crystal & symmetry & case & functional & remark & result \\
\hline
InSc2Ti & P4/mmm & with the lattice vectors of Sc2ZrIn & DFT-LDA & - & mean density of states in a window of roughly ±0.2 eV centred on EF 1.224 states/eV per atom; average band velocity magnitude at EF 2.598 10⁵ m/s \\
Ca3S4Sr & Cmmm & - & DD-PBE0 & - & theoretical energy gap 3.74 eV \\
Li7Ag2 & P-31m & - & MACE-MPA-0 (machine-learned potential) & - & formation enthalpy -0.11 eV per atom \\
CdNi2Sc3 & P4/mmm & - & HSEsol & - & mean density of states in a window of roughly ±0.2 eV centred on EF 0.505 states/eV per atom; shear modulus (VRH average) 53.86 GPa; aggregate Young's modulus Y (VRH) 136.3 GPa; elastic stiffness c13 56.01 GPa; elastic stiffness c33 151.9 GPa; elastic stiffness c44 56.91 GPa \\
Lu3O & P63/mcm & ε_biax = -1.6% in the (10-10) plane & HSE06 hybrid DFT & - & cell volume per atom 21.7 Å³ per atom \\
CdScRhPt & F-43m & - & WC & - & cell volume per atom 16.4 Å³ per atom \\
BaPdSb & P63/mmc & - & MS1 & doubtful: it includes the strain energy of another functional's geometry & formation enthalpy -0.98 eV per atom \\
CuNdSn3 & I4mm & - & DFT (PBEsol) & not the ground state & maximum local spin moment 3.291 μ_B \\
CoN2V3 & P63/mmc & - & r2SCAN meta-GGA & doubtful & cell volume per atom 10.2 Å³ per atom \\
Al2CoCrPt2Ti2 & Pmmm & +1.5% strain applied along the [100] axis & r2SCAN meta-GGA & doubtful & net magnetic moment μ 0.13 μB per atom \\
Mg2Nb2Sc & I4/mmm & - & DFT (PBEsol) & without LO-TO splitting & maximum zone-center phonon frequency (no LO-TO splitting) 249 cm⁻¹ \\
GeMn2Pd3 & P-3m1 & 6 GPa & rVV10 & - & mean density of states in a window of roughly ±0.2 eV centred on EF 0.528 states/eV per atom; near-EF spin polarization -27.70 %; maximum local spin moment 3.813 μ_B \\
C4H8N2O2Se & P-1 & - & r2SCAN+D3(BJ)-ATM & doubtful: the cell may not be fully relaxed & electron effective mass m* 3.72 m_e \\
CaGeHg & Pnma & - & MS1 & doubtful: it includes the strain energy of another functional's geometry & structural energy difference relative to the P63/mmc form 7.86 meV/atom \\
Mo2S6W & - & sheet, isotropic in-plane strain of +1.5% & rev-vdW-DF2 & - & theoretical lowest direct band-gap energy E_dir 1.322 eV \\
As2BiIn & R3m & - & HSE06 hybrid DFT & doubtful: it includes the strain energy of another functional's geometry & formation enthalpy 0.06 eV per atom \\